Within PBE0-D3(BJ)//ωB97X-D3(BJ), the prereaction complex for the ligand exchange MoO$_2$(CH$_3$)Br(g) + Al(CH$_3$)$_3$(g) → MoO$_2$(CH$_3$)$_2$(g) + Al(CH$_3$)$_2$Br(g) (total electron spin 0) (remark: not checked against measurements) is found to have a relative enthalpy at 298 K (vs. separated reactants) of -83.6 kJ mol⁻¹.
the product complex of the gas-phase abstraction V(N(CH3)2)4 + OH → V(CH3NCH2)(N(CH3)2)3 + H2O (spin multiplicity 3) was studied in PW6B95-D3(BJ)//ωB97X-D3(BJ) (remark: not checked against measurements), where its relative enthalpy at 298 K (vs. separated reactants) equals -180.4 kJ mol⁻¹.
the encounter complex of AlH(CH$_3$)$_2$ and GeH$_2$ preceding the gas-phase insertion that yields AlH(GeH$_2$CH$_3$)(CH$_3$) (total electron spin 0) was studied in r2SCAN-D4//ωB97X-D3(BJ) (remark: not checked against measurements), where its relative enthalpy at 298 K (vs. separated reactants) equals -186.5 kJ mol⁻¹.
an intermediate of the gas-phase addition CrO2Cl2 + NH3 → Cr(NH2O)(OH)Cl2 (singlet, whose only reacting bonds are the old H-N and the new N-O) was studied in PBE0-D3(BJ)//ωB97X-D3(BJ) (remark: not checked against measurements; spin-contaminated), where its relative enthalpy at 298 K (vs. separated reactants) equals 11.7 kJ mol⁻¹.
the reactant complex of the gas-phase ligand exchange Ru(EtCp)(dmpd) + AlCl3 → Ru(EtCp)Cl + Al(dmpd)Cl2 (singlet; dmpd: 2,4-dimethylpentadienyl) was studied in PBE0-D3(BJ)//ωB97X-D3(BJ) (remark: not checked against measurements), where its relative enthalpy at 298 K (vs. separated reactants) equals -135.1 kJ mol⁻¹.
the product complex (PC) for SiF(OCH$_3$)$_3$ + CH$_3$OH → Si(OCH$_3$)$_4$ + HF (protolysis, gas phase) (total electron spin 0) was studied in PBE0-D3(BJ)//ωB97X-D3(BJ) (remark: not checked against measurements), where its relative enthalpy at 298 K (vs. separated reactants) equals -2.9 kJ mol⁻¹.
the product complex of the gas-phase protonolysis PtF$_6$ + HN(CH$_3$)$_2$ → Pt(N(CH$_3$)$_2$)F$_5$ + HF (spin multiplicity 3) was studied in PBE0-D3(BJ)//ωB97X-D3(BJ) (remark: not checked against measurements; strong spin-orbit coupling is left out), where its relative enthalpy at 298 K (vs. separated reactants) equals -322.6 kJ mol⁻¹.
an intermediate of the gas-phase ligand exchange Sn(CH3)Cl + Al(CH3)3 → Sn(CH3)2 + Al(CH3)2Cl (singlet, with both the old and the new bonds) was studied in PBE0-D3(BJ)//ωB97X-D3(BJ) (remark: not checked against measurements), where its relative enthalpy at 298 K (vs. separated reactants) equals -91.9 kJ mol⁻¹.
Within ωB97M-V//ωB97X-D3(BJ), the reactant complex of the gas-phase reaction MoH2Cp2 + Si(OCH3)(OSiH3)3 → MoH(OSi(OSiH3)3)Cp2 + CH4 (singlet; second reactant: a molecular model of a methoxy group; surface modeled: silica) (remark: not checked against measurements) is found to have a relative enthalpy at 298 K (vs. separated reactants) of -32.3 kJ mol⁻¹.
Within r2SCAN-D4//ωB97X-D3(BJ), the reactant complex of the gas-phase abstraction SiH(N(CH3)2)3 + Br → SiH(N(CH2)(CH3))(N(CH3)2)2 + HBr (doublet) (remark: not checked against measurements) is found to have a relative enthalpy at 298 K (vs. separated reactants) of -79.1 kJ mol⁻¹.
the reactant complex for gas-phase oxidative addition of H$_2$S to NiCl$_2$ to give NiH(SH)Cl$_2$ (spin multiplicity 3) was studied in r2SCAN-D4//ωB97X-D3(BJ) (remark: not checked against measurements), where its relative enthalpy at 298 K (vs. separated reactants) equals -74.8 kJ mol⁻¹.
Within PW6B95-D3(BJ)//ωB97X-D3(BJ), the product complex (PC) for MoCl$_4$F + HF → MoCl$_3$F$_2$ + HCl (protolysis, gas phase) (spin multiplicity 2) (remark: not checked against measurements) is found to have a relative enthalpy at 298 K (vs. separated reactants) of -28.3 kJ mol⁻¹.
Within PBE0-D3(BJ)//ωB97X-D3(BJ), the prereaction complex for the ligand exchange WH$_3$Br$_2$(g) + AlH$_3$(g) → WH$_4$Br(g) + AlH$_2$Br(g) (spin multiplicity 2) (remark: not checked against measurements; strong spin-orbit coupling is left out) is found to have a relative enthalpy at 298 K (vs. separated reactants) of -164.7 kJ mol⁻¹.
Within PW6B95-D3(BJ)//ωB97X-D3(BJ), the reactant complex (RC) of the protolysis Ga(OH)F$_2$(g) + H$_2$O(g) → Ga(OH)$_2$F(g) + HF(g) (total electron spin 0) (remark: not checked against measurements) is found to have a relative enthalpy at 298 K (vs. separated reactants) of -86.0 kJ mol⁻¹.
the reactant complex (RC) for YCl$_3$ + (CH$_3$)$_3$CNH$_2$ → Y((CH$_3$)$_3$CNH)Cl$_2$ + HCl (protolysis, gas phase) (total electron spin 0) was studied in PBE0-D3(BJ)//ωB97X-D3(BJ) (remark: not checked against measurements), where its relative enthalpy at 298 K (vs. separated reactants) equals -165.2 kJ mol⁻¹.
the reactant complex (RC) of the protolysis Ta(CH$_3$)$_3$Cl$_2$(g) + N$_2$H$_4$(g) → Ta(NH$_2$NH)(CH$_3$)$_3$Cl(g) + HCl(g) (total electron spin 0) was studied in PW6B95-D3(BJ)//ωB97X-D3(BJ) (remark: not checked against measurements), where its relative enthalpy at 298 K (vs. separated reactants) equals -58.7 kJ mol⁻¹.
Within ωB97M-V//ωB97X-D3(BJ), the reactant complex of the gas-phase ligand exchange RuO(CH3)2F2 + Al(CH3)3 → RuO(CH3)3F + Al(CH3)2F (singlet) (remark: not checked against measurements) is found to have a relative enthalpy at 298 K (vs. separated reactants) of -57.9 kJ mol⁻¹.
Within ωB97M-V//ωB97X-D3(BJ), the product complex of the gas-phase oxygen transfer IrCl(CO)2 + N2O → IrOCl(CO)2 + N2 (total electron spin 0) (remark: not checked against measurements; strong spin-orbit coupling is left out) is found to have a relative enthalpy at 298 K (vs. separated reactants) of -72.7 kJ mol⁻¹.
Within PW6B95-D3(BJ)//ωB97X-D3(BJ), the W(CH$_2$)(CH$_3$)$_5$···NH$_3$ product complex formed by gas-phase abstraction from W(CH$_3$)$_6$ by NH$_2$ (spin multiplicity 2) (remark: not checked against measurements; a run didn't converge) is found to have a relative enthalpy at 298 K (vs. separated reactants) of -78.9 kJ mol⁻¹.
Within PBE0-D3(BJ)//ωB97X-D3(BJ), the reactant complex of the gas-phase protolysis ScCp2Cl + HCOOH → Sc(HCOO)CpCl + CpH (total electron spin 0) (remark: not checked against measurements) is found to have a relative enthalpy at 298 K (vs. separated reactants) of -109.4 kJ mol⁻¹.
Within PBE0-D3(BJ)//ωB97X-D3(BJ), the product complex of the gas-phase protolysis WH2Cp2 + PH3 → WH2(PH2)Cp + CpH (total electron spin 0) (remark: not checked against measurements) is found to have a relative enthalpy at 298 K (vs. separated reactants) of 24.6 kJ mol⁻¹.
Within r2SCAN-D4//ωB97X-D3(BJ), the reactant complex of the gas-phase protolysis AlH(CH3)2 + CH3CH2OH → Al(CH3CH2O)(CH3)2 + H2 (singlet) (remark: not checked against measurements) is found to have a relative enthalpy at 298 K (vs. separated reactants) of -88.5 kJ mol⁻¹.
Within r2SCAN-D4//ωB97X-D3(BJ), the reactant complex (RC) for InF$_3$ + HN(CH$_3$)$_2$ → In(N(CH$_3$)$_2$)F$_2$ + HF (protolysis, gas phase) (total electron spin 0) (remark: not checked against measurements) is found to have a relative enthalpy at 298 K (vs. separated reactants) of -160.2 kJ mol⁻¹.
Within r2SCAN-D4//ωB97X-D3(BJ), the reactant complex of the gas-phase addition MoO2Br2 + SiH3N(CH3)2 → MoO(N(CH3)2)(SiH3O)Br2 (total electron spin 0) (remark: not checked against measurements) is found to have a relative enthalpy at 298 K (vs. separated reactants) of -49.0 kJ mol⁻¹.